Task: estimate the r²SCAN+rVV10 result for a shorted capacitor of tetragonal (P4mm) BaTiO3 (001) between Al(001) electrodes (16 cation planes thick, ending in TiO2 below and BaO above, fcc Al strained to fit the film, abrupt single-domain model, polarized away from the top interface) (remark: not checked against measurements; an electrode reconstructed; carriers spilled into the film in r2SCAN+rVV10, so barriers and fields reflect a pinned band edge, not the interface).
Answer: Ez in the film (+z along the out-of-plane polarization) 1.0 MV/cm

Q: What does BEEF-vdW on rev-vdW-DF2 geometries give for an ordered monolayer of the thiol C4H10S (R-SH → RS* + ½ H2, R = butyl) on clean Mo(110) (3.58 molecules per nm², 1 per cell) (remark: this kind of calculation missed its lab check; such changes were mostly too negative)?
A: The work-function modification Δϕ due to the coating is -1.41 eV.

Task: estimate the r²SCAN result for Cᵢ in ferroelectric orthorhombic hafnia (remark: the spin is unsure; a lower state may be missing).
Answer: m_loc(C), q = +1, PAW-sphere projection 0.32 μB and m_loc(C), q = -1, PAW-sphere projection 0.37 μB

Task: estimate the HSE06 on r²SCAN geometries result for a Zn atom (bonded to 4 O; 2.95 Å from the defect) at an O vacancy holding two H (charge 0; as two H on metals; the missing O was bonded to 2 In and 1 Ga; nearest metals In at 1.8 Å, Ga at 2.1 Å, In at 2.4 Å, Ga at 3.1 Å and Zn at 3.4 Å) in a-In–Ga–Zn–O with cation ratio In:Ga:Zn = 3:1:2 (remark: such values missed their lab check; a learned potential made the glass; includes a lasting rearrangement of the glass).
Answer: nuclear quadrupole coupling constant C_Q of ⁶⁷Zn 27.6 MHz

Q: What does PBEsol on rescaled r²SCAN geometries (VASP) give for nickel replacing aluminum at the intrinsic stacking fault on the (111) plane in aluminum (Fm3̄m) (relative to its site in the bulk) (remark: not checked against measurements)?
A: The relative energy of the site with local hexagonal stacking at a distance of 1.2 Å from the middle of the fault is 0.073 eV, the E_seg (cubic stacking, 3.5 Å from the fault midplane) is 0.074 eV and the E_seg (cubic stacking, 5.8 Å from the fault midplane) is -0.044 eV.

Task: estimate the r²SCAN+rVV10 result for a C atom (bonded to H and 2 C) of intact adsorbed hexafluoroacetylacetone (enol) on bare Si(100) p(2×2) surface with tilted dimers (coverage 0.85 per nm²).
Answer: bonded C–H distance 1.08 angstrom, shortest C–C bond 1.34 angstrom, largest bonded C–C distance 1.50 angstrom and height above the topmost non-hydrogen atom of the adsorbate-free surface 2.3 angstrom

Q: What does rev-vdW-DF2 give for the decomposition of adsorbed SiH₂Br₂ to adsorbed SiH₂Br and adsorbed Br on the silicon-terminated (101̄1) face of hexagonal MoSi₂ (remark: this method missed its lab check; the saddle is mainly another motion than the bond's breaking; further bonds break past the saddle)?
A: The activation energy (Ea) relative to the adsorbed reactant state is 0.23 eV and the energy of the activated complex relative to the reactant in the gas phase is -0.25 eV.

Task: estimate the ωB97M-V//ωB97X-D3(BJ) result for the gas-phase dissociation InF3(SMe2) → InF3 + Me2S (remark: not checked against measurements).
Answer: ΔE_diss(0 K) 1.30 eV

Task: estimate the LC-ωPBE-D3(BJ)/SMD//B3LYP-D4 result for the aqueous cleavage of the Si-Cl bond of SiH3-Cl by OH⁻ (3 further explicit waters, etchant at 1 mol/L, direct path with no adduct) (remark: this method missed its lab check; the change with temperature is unreliable; rough, as its top isn't a saddle).
Answer: common logarithm of the transition-state theory (TST) rate per bond per second in 1 molar etchant at 80 °C 6.8

Q: What does transition-state theory on rev-vdW-DF2//r²SCAN+rVV10 give for the reaction Hf(NMe2)4 → C8H23HfN4* + H* (by C-H scission; Hf(NMe2)4 = tetrakis(dimethylamido)hafnium) at a full inhibitor layer of acetylacetone (enol) (bound by Hacac → C5H7O2* + ½ H2; 2.5 per nm²) on clean Ru(0001) (1.57 nm² cell, gas at 10 Pa) (remark: not checked against measurements; assumes that the H is carried off; the inhibitors move aside, over an unknown barrier; with estimated vibrations)?
A: The log10(net TOF / s⁻¹) at 150 °C, without competing reactions is -9.2, the log10(net TOF / s⁻¹) at 250 °C, without competing reactions is -8.7 and the log10(net TOF / s⁻¹) at 350 °C, without competing reactions is -8.3.

Task: estimate the r²SCAN molecular dynamics result for one impact of a neutral 42 eV Ar atom on graphite(0001) (incident along the normal, aimed at a point 0.1 Å from the highest C atom, on a line that passes 0.10 Å from C at the top and 1.36 Å from C at the top, slab at 0 K, at the moment of the greatest force on the projectile) (remark: one trajectory, not a mean).
Answer: force on the incident particle 43.1 eV/Å, distance r from the incident particle to the nearest C atom 1.31 angstrom, instantaneous penetration depth of the projectile from the topmost host atom (negative above it) -0.98 angstrom and Ek(projectile) 14.13 eV

Q: What does PBE0-D3(BJ) give for the gas-phase reaction Ta(NtBu)(NEtMe)3 + HF → Ta(NtBu)F(NEtMe)2 + HNEtMe (remark: not checked against measurements; the reactants first form a complex; the barrier from the reactants' complex may be much higher)?
A: The enthalpy of activation at 298 K (one step, relative to separated reactants) is -35.8 kJ/mol and the ΔS^‡ of the elementary step at 298 K and 1 bar, vs. separated reactants is -158 J/(mol K).

Task: estimate the rev-vdW-DF2//r²SCAN+rVV10 result for tetrakis(dimethylamido)hafnium adsorbed on a full inhibitor layer of 3-hexyne (bound by hexyne → C6H9* + ½ H2; 3.0 per nm²) on bare Pt(111) (1.67 nm² cell) (remark: not checked against measurements).
Answer: molecular adsorption energy, E(surface + molecule) − E(surface) − E(molecule) -0.66 eV

Q: What does HSE give for a-Ga₂O₃:O_i (at a site where it rests at charge 0 as a peroxide ion, with O bonded to Ga at 1.97 Å, Ga at 2.01 Å, and O bonded to Ga at 1.88 Å, Ga at 2.12 Å) (remark: a learned potential made the glass; not checked against measurements, and a related check on crystals missed; one site in one model)?
A: The (0/-2) level relative to the valence band maximum is 1.85 eV.

Task: estimate the r²SCAN+rVV10 result for Mgᵢ in h-boron nitride (P6₃/mmc).
Answer: dNN(Mg–B) at q = +1 2.22 angstrom

Q: What does scalar-relativistic r²SCAN give for the cesium–osmium neutral-atom pair in isolation (lowest electronic state found, spin-unrestricted)?
A: The ⟨S²⟩(R = 0.4 Å) is 0.77, the ⟨S²⟩(R = 0.45 Å) is 0.76, the ⟨S²⟩(R = 0.5 Å) is 0.76, the ⟨S²⟩(R = 0.6 Å) is 0.77, the ⟨S²⟩(R = 0.7 Å) is 0.75 and the ⟨S²⟩(R = 0.8 Å) is 0.76.